crystal, symmetry, theory, "electrons per atom (filled shells, Pt 5d)", "band centre from the Fermi level (filled shells, Pt 5d) [eV]", "electrons per atom (filled shells, Cu 3d)", "band centre from the Fermi level (filled shells, Cu 3d) [eV]", "electrons per atom (filled shells, Au 5d)", "band centre from the Fermi level (filled shells, Au 5d) [eV]"
Pt2Cu2Au3, #2, r2SCAN meta-GGA, 9.2, -2.80, 9.8, -2.34, 9.7, -4.54